Simulation summary

DFT-r2SCAN run on Co₂Fe in No. 65 finished: electric field gradient (EFG) V_zz at iron nuclei = 1.28 ×10²¹ V/m², (V_xx − V_yy)/V_zz at the Fe site = 0.20
DFT-r2SCAN run on Cu₂CaSi₂ in No. 129 finished: n(Cu 3d) per atom summed over filled states = 9.7, normalized first moment of the occupied Cu 3d projected density of states about E_F = -3.81 eV, n(Si 3p) per atom summed over filled states = 3.4, normalized first moment of the occupied Si 3p projected density of states about E_F = -3.22 eV
DFT-r2SCAN run on Pt₅Nb in No. 65 finished: electric field gradient (EFG) V_zz at niobium nuclei = -1.92 ×10²¹ V/m², (V_xx − V_yy)/V_zz at the Nb site = 0.32, magnitude of the Nb quadrupole coupling constant = 14.9 MHz, highest Nb NQR frequency = 2.46 MHz
DFT-HSE06 run on Ca3EuN2I2 in Pm finished: computed energy gap = 1.7 eV